At the r²SCAN+SOC level, a Ga atom occupying an Al lattice site in Sc$_{3}$CoAl$_{3}$Sn$_{2}$ [P31m, #157] (1 in 9) shows a DOS near E$_{F}$ (about ±0.4 eV) of 0.419 states/eV per atom.
According to TM, HfTi$_{3}$C$_{2}$Si$_{2}$ [Pm, #6] has a DOS near E$_{F}$ (about ±0.4 eV) of 0.447 states/eV per atom.
According to PBEsol, CaLa2Zn [P4/mmm] has a DOS near E$_{F}$ (about ±0.4 eV) of 1.226 states/eV per atom.
At the r²SCAN+SOC level, a neutral H interstitial in Ba2Au4GaGe3 [P-4m2] (30-atom cell) (remark: doubtful: the average over energy may be far from the value at the Fermi level itself, and can even change the other way) shows a DOS near E$_{F}$ (about ±0.4 eV) of 0.419 states/eV per atom.